Simulation summary

1. wurtz-stannite HgCu2SiS4: Boltzmann equation in r2SCAN relative coherence contribution to the lattice thermal conductivity at 300 K (BTE, r2SCAN) 10.00 %, mean phonon Γ/ω at 300 K (r2SCAN BTE) 4.10 %, isotropic average of the lattice thermal conductivity at 300 K at the r2SCAN level 1.41 W/(m K)
2. Fe2MgCu3O8 (C2/m): Meep, on r2SCAN+U polarization extinction ratio (PER) of the wire grid at 248 nm 15.0 dB, wire grid polarizer transmission (248 nm) 44 %
3. IrZrPr (Pnma): r2SCAN E_f -0.71 eV atom⁻¹
4. Pt5Ge (C2/m): anisotropic Eliashberg theory in r2SCAN anisotropic Migdal–Eliashberg critical temperature T_c calculated with r²SCAN 0.0 K
5. Pd7Te (Fm-3m): r2SCAN, from the optical spectrum intraband plasma frequency 2.73 eV
6. ordered Sr0.5Ca0.5O2 (C2): HSE06 computed min. direct gap 5.63 eV
7. SmPrTe3 (Pnma): r2SCAN volume 32.8 A^3/atom
8. Cu3AsS4 (P-43m): anisotropic Eliashberg theory in r2SCAN anisotropic Eliashberg T_c (r2SCAN, with any spin-orbit correction) 0.0 K
9. Hf2ZrN4 (Pnma): a calculation of effective masses (r2SCAN on HSE06's structure, without spin-orbit coupling) absolute CBM offset between spin channels 0.00 eV, splitting between the lowest and next conduction bands at the conduction band minimum 0.27 eV, closest approach in energy of the top valence band to the next lower band around the VBM 0.22 eV, hole effective mass in the lightest direction 0.49 m_0, maximum eigenvalue of the hole effective-mass tensor 1.54 m_0, splitting between the spin-up and spin-down valence band maxima 0.00 eV
10. ScGe3Te6 (P21/m): r2SCAN+rVV10 magnetic moment 0.00 μ_B/atom
11. CdZnTeS (R3m): r2SCAN+rVV10 phonon thermal conductivity κ_ph in the direction where it is highest, from the Boltzmann equation with r2SCAN at 300 K 11.26 W/(m K)
12. Al8Mn4Nd (I4/mmm), (110) surface plane: r2SCAN surface energy per unit area 1.62 J m-2